* Ba4Zn4Ge19 in R3c, no. 161: r2SCAN formation energy per atom -0.35 eV per atom
* Sc2HfTaN4 in P4/mmm, no. 123: r2SCAN formation energy per atom -1.89 eV per atom
* WC in P63/mmc, no. 194, ISPIN = 1: r2SCAN formation energy per atom 0.06 eV per atom [measured: WC (hexagonal, P-6m2): formation enthalpy = -38.1 kJ/mol (298 K, error above 10%)]
* Er5Rh2B8 in Immm, no. 71: r2SCAN formation energy per atom -0.65 eV per atom
* PbGd4Se3 in I4/mmm, no. 139: r2SCAN+rVV10 formation energy per atom -1.73 eV per atom
* Zn2TiO4 in Pnma, no. 62: HSE06 formation energy per atom -2.21 eV per atom [measured: Zn2TiO4 (Fd-3m): formation enthalpy = -1650 kJ/mol (298 K)]
* GeTa4Te4 in Ibam, no. 72: r2SCAN+rVV10 formation energy per atom -0.41 eV per atom
* BaO in P63/mmc, no. 194: r2SCAN formation energy per atom -2.69 eV per atom [measured: BaO (NaCl type, Fm-3m): formation enthalpy = -553.5 kJ/mol (298 K)]
* Pb2AcBr2F5 in P63/mmc: r2SCAN+rVV10 formation energy per atom -2.89 eV per atom
* LiBe2InTe4 in Pc: HSE06 formation energy per atom -0.61 eV per atom
* Th3PaC4 in R-3m, no. 166: r2SCAN+rVV10 formation energy per atom -0.48 eV per atom
* Ti3NbC4 in I4/mmm, no. 139: r2SCAN formation energy per atom -0.93 eV per atom
* Cs9K3Mn2W4O24 in P-3m1, no. 164: r2SCAN+U formation energy per atom -2.11 eV per atom
* Hf3Co2CuInSb2 in P3m1, no. 156: r2SCAN formation energy per atom -0.52 eV per atom
* BaSrLaAlSe5 in Fmmm, no. 69: r2SCANh formation energy per atom -2.08 eV per atom
* PdAl4F15 in P-1: r2SCAN formation energy per atom -3.36 eV per atom
* Cs2SnO3 in Cmc21: HSE06 formation energy per atom -1.52 eV per atom
* NiRh8 in I4/mmm, no. 139: r2SCAN formation energy per atom 0.03 eV per atom
* Ta4W4CuHg in C2/m, no. 12: r2SCAN formation energy per atom 0.01 eV per atom
* Li2Ag4Ca3Mg3F18 in P4/mbm, no. 127: r2SCAN+rVV10 formation energy per atom -3.17 eV per atom
* Fe2RuRh in Fm-3m, no. 225: r2SCAN formation energy per atom -0.09 eV per atom
* TiAl2Ge in P42/mmc, no. 131: r2SCAN formation energy per atom -0.34 eV per atom
* BaSrC3 in P-1, no. 2: r2SCAN+rVV10 formation energy per atom -0.16 eV per atom
* NiCu2In5Sn in P3m1, no. 156: r2SCAN formation energy per atom -0.11 eV per atom
* Hf26Ta4Mo2C19N13 in P4/mmm: r2SCAN formation energy per atom -1.35 eV per atom
* La3AuO4 in P4/mmm: r2SCAN formation energy per atom -3.14 eV per atom
* AlTaCl8 in C2/m, no. 12: r2SCAN+rVV10 formation energy per atom -1.71 eV per atom
* LaIr4Sn3Sb9 in R3, no. 146: r2SCAN+rVV10 formation energy per atom -0.51 eV per atom
* La8Ti7IrNb8O47F in P1: r2SCANh formation energy per atom -3.33 eV per atom
* Ta(SeO3)F3 in R-3: vdW-DF-cx formation energy per atom -2.23 eV per atom
* SrRh3O6 in P21/m: r2SCAN formation energy per atom -1.39 eV per atom
* Cu2TiMo3Se8 in R-3m, no. 166: r2SCAN+rVV10 formation energy per atom -0.66 eV per atom